DFT results

Q: What does hybrid DFT (HSE06) give for a (100) film of Au2Ag12In5 (about 13 Å thick (on the ordered crystal's own axes), with Sn for the outermost In)?
A: The calculated band gap is 0.00 eV.

Q: What does AM05 give for BaPt₂In [R3̄m]?
A: The density of states within about 0.2 eV of the Fermi level is 0.423 states/eV per atom and the mean Fermi velocity is 5.546 10⁵ m/s.